First-principles data

Q: What does r2SCAN on r2SCAN+rVV10 geometries give for an m-ZrO₂ (1̄11) slab in vacuum (P21/c, 6 cation layers) (bare, doped with 1 N for O and 1 F for O per 44 Å² cell, dopants in the outermost cation layer) (remark: the same calculation in r2SCAN+rVV10 missed its lab check)?
A: The segregation energy relative to dopants at the film center (negative when segregation is favored) is -0.684 eV per N.